Computed values

Within PBE, EuMg (Cmcm) is found to have a volume of 32 Å³/atom.
BaBiClO2 (Cmcm) was studied in r2SCAN, where its energy of formation equals -2.2 eV/atom.
Within r²SCAN+rVV10, Hg3O8Re2 (P-1) is found to have an energy of formation of -1.3 eV/atom.
Within r2SCAN, AcPdSSe2Y (Cmcm) is found to have a density of 7.16 g/cm³, an energy above competing phases of 11 meV/atom and a cohesive energy of 5.26 eV/atom.
CuF9Li7 (P1) was studied in r2SCAN, where its net moment equals 0.0 μB/atom.
Bi2S11 (P-1) was studied in r2SCAN, where its net moment equals 0.0 μB/atom.
F13Fe4 (Cm) was studied in r²SCAN+U, where its theoretical band gap equals 2.3 eV.
As6Ru7Sc4 (Im-3m) was studied in r2SCAN (remark: the magnetic order is undecided), where its largest atomic moment equals 0.09 μB, its magnetisation equals 0.02 T, its size of the spin polarisation at Fermi level equals 23 % and its lead of parallel spins over the best other order equals 0.0 meV per magnetic atom.